Simulation summary

Compound & Symmetry & Theory & E$_{form}$ [eV/atom] & measured \\
\hline
C6H6O8N4 & P-1 & r²SCAN+rVV10 & -0.31 & - \\
vysotskite (palladium sulfide) & P4$_{2}$/m & r²SCAN & -0.47 & formation enthalpy -75 kJ/mol \\